Calculated properties

* Cs₂KMoBr₄F₂ in I4/mmm: DFT-PBEsol (remark: doubtful: the cell and its end members may not have kept one structure) E_mix (ref. Cs₂KMoBr₆ and Cs₂KMoF₆, both Fm3̄m) 17.70 meV/atom
* Cs₂KMoBr₃F₃ in Fmm2: DFT-r2SCAN (remark: doubtful: the cell and its end members may not have kept one structure) E_mix (ref. Cs₂KMoBr₆ and Cs₂KMoF₆, both Fm3̄m) 59.34 meV/atom